Simulation summary

2,2,6,6-tetramethyl-3,5-heptanedione (enol) adsorbed on bare Cu2O(111), coverage 0.81 per nm², intact by HSE06-D3//r²SCAN+rVV10 (remark: at best metastable, as a reacted form is lower in r2SCAN+rVV10) -> adsorption energy (negative if bound) -1.64 eV
indium gallium oxide (amorphous, 1 In per 1 Ga), Ga atom (bonded to 5 O; 3.43 Å from the defect) at interstitial H (charge -1; as H on metal; nearest metals In at 1.9 Å, In at 2.0 Å, Ga at 2.6 Å, In at 2.9 Å and Ga at 3.4 Å) by LAK on r²SCAN geometries (remark: such values missed their lab check; a learned potential made the glass; usually not the lowest form at this charge; includes a lasting rearrangement of the glass) -> ⁷¹Ga quadrupole coupling C_Q (eQV_zz/h) -18.2 MHz
N diffusion into the Al-terminated θ-CuAl2(001) surface, 1.4 N atoms/nm², from its most stable site up to 2.15 Å deep to that 2.15 to 5 Å deep by BEEF-vdW on rescaled rev-vdW-DF2 geometries (remark: not checked against measurements) -> overall activation energy (no ZPE) 0.78 eV
cleavage of the Si–O bond by aqueous H2F3⁻ in the Si(OSiH3)F2-OSiH3 cluster model of SiO2, 3 further explicit waters, etchant at 1 mol/L, associative path by LC-ωPBE-D3(BJ)/SMD//B3LYP-D4 (remark: this method missed its lab check) -> maximum Gibbs energy rise from the reactants or any minimum to a later transition state at 25 °C 40.0 kJ/mol, per-bond log10 TST rate (rate in s⁻¹) for 1 M etchant at T = 25 °C 5.8
reaction NH3* + O* → NH2* + OH* on Ni/Si-terminated NiSi(010) (axes b < a < c) by optB88-vdW//rev-vdW-DF2 (remark: not checked against measurements) -> ΔE of reaction with adsorbates at infinite separation 0.20 eV
gaseous ZrCl2(OH)2, name: dichlorodihydroxozirconium by ωB97M-V//ωB97X-D3(BJ) (remark: not checked against measurements) -> first vertical ionization energy 11.33 eV, first adiabatic ionization energy 10.52 eV, adiabatic electron affinity E_ea 0.52 eV, vertical detachment energy (VDE) of the anion 1.69 eV
TiN(111) covered by a complete O layer continuing the N sublattice, with H on one third of the O atoms, reaction Ru(tmm)(CO)3 → Ru(tmm)(CO)2* + CO (Ru(tmm)(CO)3 = tricarbonyl(trimethylenemethane)ruthenium), 0.93 nm² cell, gas at 10 Pa by transition-state theory on optB88-vdW//r²SCAN+rVV10 (remark: r2SCAN+rVV10 missed its lab check on sticking probabilities; a structure isn't fully relaxed; an approximate top, which may be no true saddle; with estimated vibrations) -> Arrhenius activation energy of the surface reaction starting from the adsorbed state at 250 °C 1.67 eV, log10 of the forward rate constant from the adsorbed state (s⁻¹) at 250 °C -3.1, log k_b (base 10, backward reaction, s⁻¹) at 250 °C 5.2, lg of the reactive collision probability at the surface at 250 °C -13.7
amorphous InGaZnO4 cooled from the melt at 3 K/ps, Zn atom (bonded to 4 O; 3.25 Å from the defect) at an O vacancy holding one H (charge +1; as H on metal; the missing O was bonded to 2 In and 1 Ga; nearest metals Ga at 1.8 Å, In at 2.0 Å, In at 2.4 Å, Zn at 3.2 Å and Zn at 3.3 Å) by r²SCAN (remark: such values missed their lab check; a learned potential made the glass; the sign means little, as η is near 1) -> ⁶⁷Zn quadrupolar coupling constant C_Q -16.4 MHz, quadrupolar asymmetry parameter η_Q 0.90